Simulation summary

Zr3RuB4 (zirconium ruthenium boride) (space group #47) by r2SCAN => formation energy per atom -0.92 eV per atom
SrSn2Sb2 (space group R-3m) by r2SCAN+rVV10 => modulus of elasticity in shear 29 GPa, E 70 GPa